DFT results

1. amorphous indium zinc oxide with an atomic In:Zn ratio of 1:1, Zn atom (with a share of the trapped electrons; neighbours O at 1.86, 1.99 and 2.01 Å; nearest metal In at 2.66 Å; 5.62 Å from the defect) at interstitial H (charge -1; as a hydroxyl; nearest metals In at 2.5 Å, In at 2.7 Å, In at 2.8 Å, In at 2.8 Å and In at 3.1 Å): r2SCAN ΔSCF (remark: not checked against measurements; a learned potential made the glass; it may ionize in a larger cell; metals trap two of the electrons, and in HSE06 such forms are almost never as stable as charge +1; without the cell's charged background, about 0.2 eV higher per unit of positive charge) Zn 2p core-level shift (CLS) from the mean Zn binding energy in the pristine film -0.31 eV
2. bare wurtzite ZnO(10-10), ordered monolayer of C6H6O (R-OH → RO* + H*, R = phenyl, H* on a surface anion), molecules packed at 2.39 per nm², 2 to a cell: rev-vdW-DF2 (remark: this kind of calculation missed its lab check; such tilts were far too large) average chain tilt angle with respect to the surface normal 68.5 degrees
3. 2H-MoSe2 (P63/mmc), Au on Mo's site, in the growth that favours it most, with chemical potentials relative to the elements of -0.18 eV for Au and -2.27 eV for Mo: r2SCAN+rVV10 with HSE06 band edges (remark: not checked against measurements) E_form at the VBM (q = +1) 3.27 eV, E_form at the VBM (q = 0) 3.52 eV, E_form at the VBM (q = -1) 4.25 eV, formation energy (EF = Eg/2) 3.52 eV
4. amorphous gallium zinc oxide with an atomic Ga:Zn ratio of 1:1, O atom (neighbours Ga at 1.87 Å (which has 4 O), Ga at 1.89 Å (4 O), Ga at 1.91 Å (3 O); 2.98 Å from the defect) at an O vacancy (charge 0; the missing O was bonded to 1 Ga and 2 Zn; nearest metals Ga at 1.4 Å, Zn at 1.5 Å, Zn at 1.8 Å, Ga at 3.3 Å and Ga at 3.4 Å): HSE06 ΔSCF on r2SCAN geometries (remark: not checked against measurements; a learned potential made the glass) O 1s core-level shift (CLS) from the mean O binding energy in the pristine film 0.49 eV